Calculated properties

compound, case, method, remark, isotropic ⁶⁹Ga hyperfine coupling [MHz], principal ⁶⁹Ga hyperfine value (smallest in size) [MHz], principal ⁶⁹Ga hyperfine value (middle in size) [MHz], principal ⁶⁹Ga hyperfine value (largest in size) [MHz]
amorphous InGaZnO4, "Ga atom (neighbours O at 1.88, 1.92, 1.98, 2.03 and 2.04 Å; nearest metal Zn at 3.06 Å; 5.62 Å from the defect) at an O vacancy with one H 2.5 Å away (charge 0; as H on metal; the missing O was bonded to 2 In and 2 Zn; the metals nearest to the vacant site are In at 2.3 Å, Zn at 2.4 Å, Zn at 2.4 Å, In at 2.8 Å and Zn at 2.9 Å)", HSE06 on r2SCAN geometries, not checked against measurements; a learned potential made the glass; it may ionize in a larger cell; this method's Ga and In couplings were 30 to 70% too small in two measured radicals; the isotropic part lacks core polarization; this form is never the stable one in HSE06, 166, 162, 163, 172